Computed values

- BaCaTiSe4 in P21/m, no. 11: r²SCAN ΔEf -1.88 eV atom⁻¹
- LaNiBi in F-43m, no. 216: r2SCAN+rVV10 ΔEf -0.76 eV atom⁻¹
- La3Y2Au3 in Immm, no. 71: HSE (remark: doubtful: it includes the strain energy of another functional's geometry) ΔEf -0.61 eV atom⁻¹
- FeOs2RuAl8 in Pm, no. 6: PET-OMat-S (machine-learned potential) ΔEf -0.45 eV atom⁻¹
- LaCoRhPt3 in Imma, no. 74: r²SCAN (remark: not the ground state) ΔEf -0.62 eV atom⁻¹
- Mg5Se3STe in Cm: HSE ΔEf -1.31 eV atom⁻¹
- AgS2TaO7 in Cmcm: r2SCAN+D3(BJ) ΔEf -1.69 eV atom⁻¹
- ScPd6PbGe in P-6, no. 174: r2SCAN+rVV10 ΔEf -0.51 eV atom⁻¹
- Y5Ir4Ni in P4/mmm, no. 123: HSE (remark: doubtful: it includes the strain energy of another functional's geometry) ΔEf -0.82 eV atom⁻¹
- Ta3V3RhNi in R3: AM05 (remark: doubtful: it includes the strain energy of another functional's geometry) ΔEf -0.20 eV atom⁻¹
- HfTiSSe3 in Pm, no. 6: r²SCAN (remark: doubtful: it includes the strain energy of another functional's geometry) ΔEf -1.47 eV atom⁻¹
- Hf2PtAu in P21/m: GGA-PBEsol ΔEf -0.81 eV atom⁻¹
- Sr2SiGeH12 in R-3m, no. 166: GGA-PBEsol ΔEf -0.16 eV atom⁻¹
- Sr4Ag in Fdd2: GAM (remark: doubtful: it includes the strain energy of another functional's geometry) ΔEf 0.07 eV atom⁻¹
- In4AlP3As2 in Imm2, no. 44: LDA (remark: doubtful: it includes the strain energy of another functional's geometry) ΔEf -0.26 eV atom⁻¹
- Ni6CoPt in P-6m2: r²SCAN ΔEf 0.01 eV atom⁻¹
- Ca2Ir4ZnGa3 in P-4m2: GGA-PBEsol ΔEf -0.47 eV atom⁻¹
- Mg2GaSbN4 in Pmc21: WC (remark: doubtful: it includes the strain energy of another functional's geometry) ΔEf -0.43 eV atom⁻¹
- SrS3 in Aea2, no. 41: HSE ΔEf -1.13 eV atom⁻¹
- TiSn2S6 in P-31m, no. 162: r2SCAN+D3(BJ) ΔEf -0.84 eV atom⁻¹
- LuScAg4O8 in I-4, no. 82: r²SCAN ΔEf -1.46 eV atom⁻¹
- Zr4Ta2NiGe2 in Amm2, no. 38: r²SCAN ΔEf -0.44 eV atom⁻¹
- V5Mo in C2/m, no. 12: MACE-MPA-0 (machine-learned potential) ΔEf -0.05 eV atom⁻¹
- FeNi2O4 in Fd-3m, no. 227: GGA-PBEsol (remark: doubtful: two programs disagree under PBEsol) ΔEf -0.93 eV atom⁻¹